DFT results

## InBPAs (R3m)
PET-OMat-S (machine-learned potential) results
V/N: 20 Å³ per atom